Compound, Space group, Method, Result
Li4PtGaO6, C2, DFT-r2SCAN, abs(m_spin) on Pt (SOC) 0.24 μ_B; total spin magnetic moment with spin-orbit coupling 0.73 μB per formula unit
Pu2SeCl2, R-3m, r2SCAN+rVV10, abs(m_spin) on Pu (SOC) 4.84 μ_B
double perovskite Sr2GdSbO6, -, DFT-r2SCAN, abs(m_spin) on Gd (SOC) 6.80 μ_B
Pu2Cl8F, P-1, r2SCAN+rVV10, abs(m_spin) on Pu (SOC) 3.45 μ_B
Cs2RbPuBr6, P21/c, r2SCAN+U, abs(m_spin) on Pu (SOC) 4.64 μ_B; total spin magnetic moment with spin-orbit coupling 4.86 μB per formula unit
GaMo4Te4Se4, F-43m, DFT-r2SCAN, abs(m_spin) on Mo (SOC) 0.19 μ_B; total spin magnetic moment with spin-orbit coupling 0.99 μB per formula unit
MnPt6Ga, P4/mmm, DFT-r2SCAN, abs(m_spin) on Mn (SOC) 4.07 μ_B; total spin magnetic moment with spin-orbit coupling 4.54 μB per formula unit
Nb2Mn3Ir, C2/m, DFT-r2SCAN, abs(m_spin) on Mn (SOC) 3.06 μ_B
CoNiIr4, Cmc21, DFT-r2SCAN, abs(m_spin) on Co (SOC) 1.88 μ_B; abs(m_spin) on Ni (SOC) 0.37 μ_B
TlAgNpBr6, P-31c, r2SCAN+U, abs(m_spin) on Np (SOC) 2.85 μ_B; total spin magnetic moment with spin-orbit coupling 2.88 μB per formula unit
Hf3CrCo8, R3m, DFT-r2SCAN, abs(m_spin) on Hf (SOC) 0.27 μ_B; abs(m_spin) on Cr (SOC) 3.26 μ_B; total spin magnetic moment with spin-orbit coupling 13.49 μB per formula unit
Y4HfIn5, P4/mmm, DFT-r2SCAN, abs(m_spin) on Hf (SOC) 0.41 μ_B